Simulation summary

Task: estimate the r2SCAN+U with independent particles and HSE06's gap, where absorption reaches 1 per μm result for Cu2FeRhO4 (space group No. 10) (gap: HSE06, wavelength: 193, thickness: 500) (remark: by direct transitions alone, 0.22 eV above the indirect gap).
Answer: threshold energy hν for an absorption coefficient of 1 per micron 2.21 eV